Simulation summary

According to DFT (r2SCAN), SrAl4 (I4/mmm) has an ε_1 at 633 nm of 5.0 and an imaginary part of the dielectric function at 633 nm of 33.